Computed values

compound  space group  method  result
FeSn2(CN)6  P-3  r2SCAN+rVV10  shortest C–N distance 1.17 angstrom; shortest Fe–C distance 1.87 angstrom; shortest Sn–N distance 2.23 angstrom
Co2V4Si5  Ibam  r²SCAN  shortest Co–Si distance 2.31 angstrom; shortest V–Si distance 2.36 angstrom; nearest-neighbour Si–Si distance 2.37 angstrom
Li2SrPbCl6  R3  r2SCAN+rVV10  shortest Li–Cl distance 2.46 angstrom; shortest Sr–Cl distance 2.89 angstrom; shortest Pb–Cl distance 2.90 angstrom
BiTm2Rb3Te6  C2/m  r2SCAN+rVV10  shortest Tm–Te distance 3.06 angstrom; shortest Bi–Te distance 3.14 angstrom; shortest Rb–Te distance 3.57 angstrom
CrMnKCl6  P-31c  r2SCAN+U+rVV10  shortest Cr–Cl distance 2.36 angstrom; shortest Mn–Cl distance 2.53 angstrom; shortest K–Cl distance 3.07 angstrom
Hg3Ca  P6_3/mmc  r²SCAN  nearest-neighbour Hg–Hg distance 3.15 angstrom; shortest Ca–Hg distance 3.21 angstrom
ScZr2Zn6  P6/mmm  r²SCAN  nearest-neighbour Zn–Zn distance 2.47 angstrom; shortest Sc–Zn distance 2.95 angstrom; shortest Zr–Zn distance 2.95 angstrom
PdSc6P2Se3  C2/m  r²SCAN  shortest Sc–P distance 2.61 angstrom; shortest Sc–Pd distance 2.67 angstrom; shortest Sc–Se distance 2.71 angstrom
AlFe6Mn  Cmmm  r²SCAN  shortest Mn–Fe distance 2.54 angstrom; shortest Fe–Al distance 2.55 angstrom; nearest-neighbour Fe–Fe distance 2.56 angstrom
C8H20Br4N2Pb  P2_1/c  r2SCAN+rVV10  shortest N–H distance 1.02 angstrom; shortest H–C distance 1.09 angstrom; shortest H–Br distance 2.32 angstrom; shortest Pb–Br distance 2.99 angstrom
Al2Ir3Mg  Cmmm  r²SCAN  shortest Ir–Al distance 2.58 angstrom; shortest Mg–Ir distance 2.62 angstrom
C15H10F2N2O5  Pc  r2SCAN+rVV10  shortest H–N distance 1.02 angstrom; shortest C–H distance 1.08 angstrom; shortest C–O distance 1.22 angstrom; shortest O–N distance 1.22 angstrom; shortest C–F distance 1.33 angstrom; nearest-neighbour C–C distance 1.38 angstrom
Pd5Au6Zn  Cmmm  r²SCAN  shortest Pd–Au distance 2.78 angstrom; shortest Pd–Zn distance 2.78 angstrom; shortest Au–Zn distance 2.81 angstrom
GaCuY2  P4/mmm  r²SCAN  shortest Y–Cu distance 3.01 angstrom; shortest Y–Ga distance 3.09 angstrom
RbTlHgCl4  P21/m  r2SCAN+rVV10  shortest Hg–Cl distance 2.43 angstrom; shortest Tl–Cl distance 3.08 angstrom; shortest Rb–Cl distance 3.28 angstrom
VNp2K3Se6  C2/m  r2SCAN+rVV10  shortest V–Se distance 2.74 angstrom; shortest Np–Se distance 2.89 angstrom; shortest K–Se distance 3.23 angstrom
Co2TiSc3  Cmcm  r²SCAN  shortest Ti–Co distance 2.52 angstrom; shortest Sc–Co distance 2.67 angstrom
C15H15NO3S  P-1  r2SCAN+rVV10  shortest H–N distance 1.02 angstrom; shortest C–H distance 1.08 angstrom; shortest C–O distance 1.22 angstrom; nearest-neighbour C–C distance 1.38 angstrom; shortest O–S distance 1.43 angstrom
W4Ta3La7O30  P-1  r²SCAN  shortest W–O distance 1.79 angstrom; shortest Ta–O distance 1.86 angstrom; shortest La–O distance 2.40 angstrom
RhV2  C2/m  r²SCAN  shortest V–Rh distance 2.47 angstrom; nearest-neighbour V–V distance 2.56 angstrom
TiY  Pbcm  r²SCAN  nearest-neighbour Ti–Ti distance 2.82 angstrom; shortest Y–Ti distance 3.04 angstrom
Ag4SbS5  I4/m  r²SCAN  shortest Sb–S distance 2.59 angstrom; shortest Ag–S distance 2.60 angstrom
TlK6F12  R-3  r²SCAN  nearest-neighbour F–F distance 1.98 angstrom; shortest Tl–F distance 2.18 angstrom; shortest K–F distance 2.59 angstrom
VCuTlCl5  C2/c  r2SCAN+U+rVV10  shortest Cu–Cl distance 2.29 angstrom; shortest V–Cl distance 2.38 angstrom; shortest Tl–Cl distance 3.06 angstrom